DFT results

formula & symmetry & case & theory & remark & result & experiment \\
\hline
MgZn₃O₄ & P3m1, #156 & neutral vacancy on the magnesium sublattice, 32-site supercell, all Δμ = 0 relative to the elemental phases & DFT-r2SCAN & doubtful: it includes the strain energy of another functional's geometry & energy of formation 8.8 eV & - \\
rocksalt barium sulfide(110) & - & 13.7 Å thick film & BLYP+D3(BJ) & - & ionisation energy 3.1 eV & BaS (cubic, Fm-3m): ionisation energy 4.9 eV (298 K, photoelectric threshold) \\
HfZrO4 & Pc & (010) surface, 15.1 Å film & BLYP & - & E_vac − E_CBM 3.4 eV & - \\
thorite (thorium silicate) & - & (110) slab, 12.6 Å thick film & DFT-r2SCAN & - & ionisation energy 7.3 eV & - \\
CoPtNi & P3m1 & - & CHGNet 0.3.0 (machine-learned potential) & - & cell volume per atom 13 A^3/atom & - \\
zirconium triselenide & P2₁/m, #11 & nanosheet, number of layers: 1 & PBE+D3(BJ) & - & energy of cleavage 0.4 J/m2 & - \\
TaAl₁₂(001) & Im3̄, #204 & 7.7 Å thick film & DFT-PBE & - & work function 4.2 eV & - \\
L12 NbCo3 & Pm-3m & (111) surface, 6.2 Å film & MACE-MPA-0 (machine-learned potential) & - & specific surface energy 2.3 J/m2 & - \\
Ni₃Sn₄(001) & C2/m, #12 & 15.0 Å thick film & DFT-r2SCAN & - & specific surface energy 1.0 J/m2 & - \\
CSi9 & I-4m2 & P substituting for Si (site 1 of 5), 1 in 45 & DFT-r2SCAN & - & electronic density of states near the Fermi level (within about 0.4 eV) 0.091 states/eV per atom & - \\
Cr2BrCl5 & - & sheet & DFT-PBE & doubtful & ionisation energy 6.4 eV & - \\
CsCuCl2Br & Cmcm & (100) surface, 10.8 Å film & PET-OMat-S (machine-learned potential) & - & specific surface energy 0.1 J/m2 & - \\
Bi2TeSe & P3m1 & S substituting for Se (site 1 of 3), 1 in 9 & PBE+D3(BJ) & - & calculated HOMO-LUMO energy gap ΔE_HL 0.167 eV & - \\
Li₄Au₂SiSn & R3m, #160 & - & DFT-PBEsol & - & electronic density of states near the Fermi level (within about 0.4 eV) 0.244 states/eV per atom & - \\
LuScGeSiO7 & P1 & - & DFT-PBEsol & - & ΔE_mix vs. Cm Sc₂GeSiO₇ and Cm Lu₂GeSiO₇ -0.910 meV per atom & - \\
GaSbSe₂Te & R3m, #160 & nanosheet, number of layers: 1 & PBE+D3(BJ) & - & average nearest-neighbor distance 2.728 angstrom; geometric thickness (center to center of the outermost atoms) 6.769 angstrom; unit cell dimension a 3.940 angstrom & - \\
vanadium disilicide & P3₁12, #151 & neutral vacancy on the vanadium sublattice, Si-rich environment, 27 atoms per supercell & DFT-PBEsol & doubtful: it includes the strain energy of another functional's geometry & energy of formation 1.6 eV & - \\
sodium tetraselenophosphate & P4̄2₁c, #114 & phosphorus-site antimony, 1 of 4 replaced & AM05 & doubtful: it includes the strain energy of another functional's geometry & substitution energy E_sub 0.5 eV & - \\
wurtzite HgTe & P63mc & - & DFT-PBEsol & - & E_form -0.2 eV/atom & HgTe (F-43m): formation enthalpy -33.89 kJ/mol \\
dhcp aluminum(0001) & P6₃/mmc, #194 & 4.7 Å thick film & DFT-PBEsol & - & average nearest-neighbor distance 2.834 angstrom; film thickness t from the outermost nuclear positions 2.382 angstrom; closest atom–atom distance 2.834 angstrom & - \\
Sn₃SiGe₂ & Imm2, #44 & - & optB86b-vdW & - & electronic density of states near the Fermi level (within about 0.4 eV) 0.123 states/eV per atom & - \\
MnFe₃ & Cmmm, #65 & - & PET-OMat-S (machine-learned potential) & - & incompressibility 161 GPa & - \\
beta-Ag2Te & P21/c & (010) surface, 4.4 Å film & DFT-PBEsol & - & E_vac − E_CBM 4.0 eV & - \\
HfVSe₄(001) & P2₁/c, #14 & 11.9 Å thick film & DFT-HSE06 & - & highest spin magnetic moment among all atomic sites 1.733 Bohr magnetons & - \\